{"formula": "GaSiHS", "sg": "Pnma", "xc": "HSE06", "calculated band gap Eg [eV]": 2.78}
{"formula": "Sc17Ti4Ta4C21", "sg": "P-1", "xc": "r²SCAN", "crystallographic density Dx [g/cm^3]": 5.25, "energy relative to competing phases [meV per atom]": 41, "cohesive energy per atom [eV atom⁻¹]": 6.78, "density of states at the Fermi energy [per eV per atom]": 0.20}
{"formula": "AlHf4Ta2N8", "sg": "I4/mmm", "xc": "r²SCAN", "shear modulus of elasticity [GPa]": 188, "E [GPa]": 461}
{"formula": "chalcopyrite CuGaTe2", "case": "(1 1 0) surface plane", "xc": "r2SCAN+rVV10", "surface energy per unit area [J/m2]": 0.50}
{"formula": "Mg10ZnO10(OH)F", "sg": "R3m", "xc": "r2SCAN+rVV10", "volume per atom [Å3/atom]": 9.2}
{"formula": "Rb3La2AuS4", "sg": "P21/m", "xc": "HSE06", "calculated smallest direct band-gap energy Eg,dir [eV]": 1.42, "calculated band gap including spin-orbit coupling [eV]": 1.32}
{"formula": "CaPm31N31S", "sg": "P1", "xc": "HSEsol", "crystallographic density Dx [g/cm^3]": 7.94, "energy relative to competing phases [meV per atom]": 29}
{"formula": "Cs4NaSnWO3F9", "sg": "R3m", "xc": "r²SCAN", "shear modulus of elasticity [GPa]": 13, "E [GPa]": 34}
{"formula": "CaSmPt2", "sg": "Amm2", "xc": "r²SCAN", "volume per atom [Å3/atom]": 22.9}
{"formula": "BeHf4Zr2Cl12", "sg": "P1", "xc": "HSE06", "calculated band gap Eg [eV]": 1.61}
{"formula": "SmGaO3", "sg": "R-3c", "xc": "r²SCAN", "volume per atom [Å3/atom]": 11.2}
{"formula": "VMo7", "sg": "P4/mmm", "case": "(1 1 1) surface plane", "xc": "r²SCAN", "surface energy per unit area [J/m2]": 3.35}
{"formula": "ScTa5C6", "sg": "C2/m", "case": "(1 3 1) surface plane", "xc": "r²SCAN", "surface energy per unit area [J/m2]": 1.71}
{"formula": "famatinite-type Ga3AlAs4", "measured": "Ga0.75Al0.25As (alloy, F-43m): band gap 1.81 eV (film, 300 K, direct, reflectivity)", "xc": "r²SCAN", "calculated band gap Eg [eV]": 1.34}
{"formula": "CsTi9B12Sb6", "sg": "P-31m", "xc": "r²SCAN", "bulk elastic modulus [GPa]": 76}
{"formula": "CaSc8SiS10", "sg": "P1", "xc": "r²SCAN", "volume per atom [Å3/atom]": 20.4}